Computed values

compound & space group & system & theory & remark & result \\
\hline
Nb4AlC3 & P63/mmc & Si substituting for C (site 1 of 2), 4.17% Si & HISS & - & mean density of states in a window of roughly ±0.4 eV centred on E$_{F}$ 0.257 states/eV per atom \\
W$_{3}$TaS$_{2}$Se$_{6}$ & #187 & - & optPBE-vdW & - & mean density of states in a window of roughly ±0.4 eV centred on E$_{F}$ 0.183 states/eV per atom \\
Cu$_{4}$Yb$_{3}$Si$_{4}$ & #12 & Bi$_{\mathrm{Si}}$ defect (6-fold site), 1-in-12 replacement & GGA-PBEsol & doubtful: two programs disagree under PBEsol & mean density of states in a window of roughly ±0.4 eV centred on E$_{F}$ 3.428 states/eV per atom \\
Sn$_{2}$Ir$_{2}$Ba & #67 & Pt$_{\mathrm{Ir}}$ defect (4-fold site), 1-in-12 replacement & optB88-vdW & - & mean density of states in a window of roughly ±0.4 eV centred on E$_{F}$ 0.640 states/eV per atom \\
RhIr$_{2}$W & #38 & neutral V$_{\mathrm{W}}$ defect (site 1 of 2), 32-atom host supercell & r²SCAN & - & mean density of states in a window of roughly ±0.4 eV centred on E$_{F}$ 0.573 states/eV per atom \\
RuY$_{6}$Sb$_{2}$ & #189 & neutral V$_{\mathrm{Y}}$ defect (11-fold site), 27-atom host supercell & r2SCAN+SOC & - & mean density of states in a window of roughly ±0.4 eV centred on E$_{F}$ 0.858 states/eV per atom \\
Cu$_{4}$AuHf & #216 & - & r²SCAN & - & mean density of states in a window of roughly ±0.4 eV centred on E$_{F}$ 0.416 states/eV per atom \\
Zn$_{4}$Pt$_{2}$Sr & #136 & neutral Sr$_{\mathrm{i}}$ defect, 28-atom host supercell & HSE & - & mean density of states in a window of roughly ±0.4 eV centred on E$_{F}$ 0.239 states/eV per atom \\
NiZrHf$_{2}$ & #123 & - & HSEsol & - & mean density of states in a window of roughly ±0.4 eV centred on E$_{F}$ 0.725 states/eV per atom \\
In$_{12}$Se$_{3}$S & #166 & - & r²SCAN & - & mean density of states in a window of roughly ±0.4 eV centred on E$_{F}$ 0.357 states/eV per atom; energy relative to the composition-weighted average of In$_{3}$Se and In$_{3}$S in their R$\bar{3}$m forms 2.110 meV atom⁻¹ \\
ZnPt$_{2}$Sc & #123 & neutral V$_{\mathrm{Sc}}$ defect, 32-atom host supercell & v2-sregTM & - & mean density of states in a window of roughly ±0.4 eV centred on E$_{F}$ 0.314 states/eV per atom \\
Hf$_{5}$S$_{3}$Se$_{5}$Te$_{2}$ & #156 & - & DFT-LDA & - & mean density of states in a window of roughly ±0.4 eV centred on E$_{F}$ 0.230 states/eV per atom \\
WNbSe$_{3}$Te & #156 & neutral V$_{\mathrm{Se}}$ defect (site 2 of 6), 48-atom host supercell & r²SCAN & doubtful: the cells may differ in a second way, such as a distortion that only some of them made, so their differences needn't come from the stated change & mean density of states in a window of roughly ±0.4 eV centred on E$_{F}$ 0.495 states/eV per atom \\
YPt2Cu & P4/mmm & Ag substituting for Pt, 1 in 16 & HSE & - & mean density of states in a window of roughly ±0.4 eV centred on E$_{F}$ 0.174 states/eV per atom \\
W$_{4}$Ta$_{2}$PS$_{9}$Se$_{2}$ & #1 & two widely spaced dopants & HSE06+D3(BJ) & - & mean density of states in a window of roughly ±0.4 eV centred on E$_{F}$ 0.328 states/eV per atom \\
AlPt$_{4}$La$_{2}$Ge$_{3}$ & #115 & Y$_{\mathrm{La}}$ defect, 1-in-8 replacement & GGA-PBEsol & - & mean density of states in a window of roughly ±0.4 eV centred on E$_{F}$ 0.555 states/eV per atom \\